According to r²SCAN, Ba₅InPt₂ (I4/mcm) has an incompressibility of 27 GPa.